DFT results

ordered GaTe0.25Se0.5S0.25 [P3m1] | PBE+D3 | V/N 26.0 Å3/atom